Calculated properties

WC predicts that tetragonal NiGa2Se4 (I-4, no. 82) (remark: doubtful: it includes the strain energy of another functional's geometry) has an energy of formation of -0.38 eV/atom.
SevenNet-0 (machine-learned potential) predicts that VRh2 (Cmcm) has an energy of formation of -0.36 eV/atom.
HSE06 gives hexagonal ScZrAg4Ga2 (P-6m2, no. 187) (remark: doubtful: it includes the strain energy of another functional's geometry) an energy of formation of -0.21 eV/atom.
HSE06 predicts that Hg5ZnS5Te (Cm) has an energy of formation of -0.27 eV/atom.
r2SCAN+rVV10 gives orthorhombic MnCu5 (Cmmm, no. 65) an energy of formation of -0.01 eV/atom.
LDA predicts that Ca2Mg3Zn (R-3m) (remark: doubtful: it includes the strain energy of another functional's geometry) has an energy of formation of -0.13 eV/atom.
PBEsol predicts that YAlN2 (P3m1) has an energy of formation of -1.33 eV/atom.
PBEsol predicts that monoclinic V4Ir (C2/m, no. 12) has an energy of formation of -0.32 eV/atom.
r2SCAN+D3(BJ)-ATM+SOC predicts that trigonal Ti3TaAl2C2 (P3m1, no. 156) has an energy of formation of -0.80 eV/atom.
r2SCAN gives tetragonal BaCu2Ga2 (I4/mmm, no. 139) an energy of formation of -0.22 eV/atom.
SevenNet-0 (machine-learned potential) gives IrIn2 (Fm-3m) an energy of formation of -0.14 eV/atom.
r2SCAN gives orthorhombic tin dioxide (Pnma, no. 62) an energy of formation of -1.70 eV/atom. In experiments on SnO2 (tetragonal, P42/mnm), the formation enthalpy is -580.7 kJ/mol (298 K).
r2SCAN predicts that hexagonal ScZr2Ga6 (P6/mmm, no. 191) has an energy of formation of -0.58 eV/atom.
PBEsol+D3(BJ) predicts that monoclinic Al2InB2As5 (Cm, no. 8) (remark: doubtful: it includes the strain energy of another functional's geometry) has an energy of formation of -0.01 eV/atom.
MACE-MPA-0 (machine-learned potential) gives TaCu3 (Fm-3m) an energy of formation of 0.12 eV/atom.
r2SCAN gives wolframite-type indium vanadate an energy of formation of -2.26 eV/atom.
r2SCAN gives orthorhombic magnesium metasilicate (Ibam, no. 72) an energy of formation of -3.00 eV/atom. In the lab, MgSiO3 (enstatite, Pbca) shows a formation enthalpy of -1547.8 kJ/mol (298 K).
r2SCAN gives hexagonal MgZr2C (P6_3/mmc, no. 194) an energy of formation of -0.57 eV/atom.
SevenNet-0 (machine-learned potential) gives monoclinic Bi2AlO4F (C2/m, no. 12) an energy of formation of -1.90 eV/atom.
PBEsol predicts that Ti3C2N (P-3m1) has an energy of formation of -1.29 eV/atom.
PBEsol gives trigonal Al2NP (P3m1, no. 156) an energy of formation of -0.71 eV/atom.
r2SCAN gives tetragonal TiMoN (P4/nmm, no. 129) an energy of formation of -1.19 eV/atom.
r2SCAN+rVV10 gives cubic Sc3SiC (Pm-3m, no. 221) an energy of formation of -0.83 eV/atom.
PBEsol gives cubic NiCu7 (Fm-3m, no. 225) an energy of formation of 0.00 eV/atom.
vdW-DF-C09 predicts that tetragonal Li2TlAlSe4 (I-4, no. 82) has an energy of formation of -0.86 eV/atom.
PBEsol predicts that tetragonal CaPtSi3 (I4mm, no. 107) has an energy of formation of -0.72 eV/atom.
SevenNet-l3i5 (machine-learned potential) predicts that Cs2NaP (P63/mmc) has an energy of formation of -0.24 eV/atom.
r2SCAN+rVV10 gives FeCo2Pt (P4/mmm) an energy of formation of -0.17 eV/atom.
WC gives tetragonal Cu4Zn3Al (I4/mmm, no. 139) an energy of formation of -0.22 eV/atom.
r2SCAN predicts that monoclinic SrSnS3 (C2/m, no. 12) has an energy of formation of -1.20 eV/atom.
rVV10 predicts that monoclinic Hf4Se7S (Cm, no. 8) has an energy of formation of -1.32 eV/atom.
PET-OMAD-S (machine-learned potential) gives TaRu5 (P-62m) an energy of formation of -0.09 eV/atom.